Computed values

## C₂NZr₃ [I4/mmm]
DFT-r2SCAN results
mean density of states in a window of roughly ±0.2 eV centred on EF: 0.208 states/eV per atom
ħω_p (directional average): 5.389 eV
in-plane Drude plasma frequency: 5.439 eV
c-axis Drude plasma frequency: 5.288 eV
mean ρ0 × λ over crystal directions: 14.08 10⁻¹⁶ Ω m²
ρ0λ within the basal plane: 13.80 10⁻¹⁶ Ω m²

## AlIn₂P₃ [P-3m1], -3% biaxial strain in the (0001) plane, other dimensions held
DFT-PBEsol results
mean density of states in a window of roughly ±0.2 eV centred on EF: 0.449 states/eV per atom
ħω_p (directional average): 5.654 eV
in-plane Drude plasma frequency: 5.622 eV
c-axis Drude plasma frequency: 5.718 eV
mean ρ0 × λ over crystal directions: 11.63 10⁻¹⁶ Ω m²
ρ0λ within the basal plane: 11.63 10⁻¹⁶ Ω m²

## Nb₅Ru [P4/mmm], +1.6% uniaxial strain along [100], other dimensions held
WC results
mean density of states in a window of roughly ±0.2 eV centred on EF: 0.822 states/eV per atom

## AlAu₂Cu [Cmmm], on the lattice of Pd2CuAl
DFT-PBEsol results
mean density of states in a window of roughly ±0.2 eV centred on EF: 0.255 states/eV per atom
⟨vF⟩: 10.70 10⁵ m/s
ħω_p (directional average): 8.154 eV
mean ρ0 × λ over crystal directions: 8.616 10⁻¹⁶ Ω m²